DFT results

At the DFT-r2SCAN level, Y₄Si₃ (I4̄3d) shows a colour CIELAB (L*) of 74, a colour CIELAB (a*) of 0.00, a colour CIELAB (b*) of 9 and a colour CIELAB (C*) of 9.
According to DFT-r2SCAN, Hf₂Zr₂C₃ (C2/m) has a colour CIELAB (L*) of 70, a colour CIELAB (a*) of 0.00, a colour CIELAB (b*) of 2 and a colour CIELAB (C*) of 2.
At the DFT-r2SCAN level, TiIrGe (Pnma) shows a colour CIELAB (L*) of 76, a colour CIELAB (a*) of 2, a colour CIELAB (b*) of 1 and a colour CIELAB (C*) of 2.
At the DFT-r2SCAN level, NiPdPtCu (P4mm) shows a colour CIELAB (L*) of 85, a colour CIELAB (a*) of 0.00, a colour CIELAB (b*) of 4 and a colour CIELAB (C*) of 4.